Within r2SCAN on HSE06 geometries, a Fe-for-Si substitution in 3C-silicon carbide in F-43m (3C polytype, charge -1, spin 5/2, about Td symmetry, nucleus: C with 3 Si at 1.85 Å and 1 Fe at 2.00 Å, 2.0 Å from the atom with the most spin, mean of 4 alike) (remark: in a test radical the isotropic part was over 25% off the all-electron value) is found to have an isotropic ¹³C hyperfine coupling a of 4.93 MHz and an axial ¹³C hyperfine coupling b (A∥ = a + 2b) of 3.03 MHz.

Within DD-PBE0 on HSE06 geometries, Ru on a lattice site in cubic diamond (carbon) (charge -1, spin 1/2, about C3v symmetry, nucleus: C with 4 C at 1.49 to 1.55 Å, 2.7 Å from the atom with the most spin, mean of 3 alike) is found to have an isotropic ¹³C hyperfine coupling a of 13.5 MHz, an axial ¹³C hyperfine coupling b (A∥ = a + 2b) of 1.28 MHz and a net spin on the atom (in its Voronoi cell) of 0.019 electrons.